DFT results

amorphous multicomponent oxide with In, Ga and Zn cations in a mole ratio of 5:1:3, O atom (bonded to 4 In; 2.43 Å from the defect) at an O vacancy (charge +2; the missing O was bonded to 2 In and 2 Zn; nearest metals Zn at 2.4 Å, In at 2.6 Å, Zn at 2.6 Å, In at 2.7 Å and In at 3.3 Å) by r²SCAN (remark: such values missed their lab check; a learned potential made the glass; includes a lasting rearrangement of the glass) → nuclear quadrupole coupling constant C_Q of ¹⁷O -3.19 MHz, quadrupole asymmetry parameter η 0.64
amorphous ternary oxide containing gallium and zinc in a mole ratio of 2 to 1, O atom (bonded to 2 Ga and 1 Zn; 3.41 Å from the defect) at an O vacancy (charge +2; the missing O was bonded to 2 Ga and 1 Zn; nearest metals Zn at 1.7 Å, Ga at 2.2 Å, Ga at 2.6 Å, Ga at 3.1 Å and Zn at 3.1 Å) by HSE06 on r2SCAN geometries (remark: such values missed their lab check; a learned potential made the glass; includes a lasting rearrangement of the glass) → nuclear quadrupole coupling constant C_Q of ¹⁷O 5.47 MHz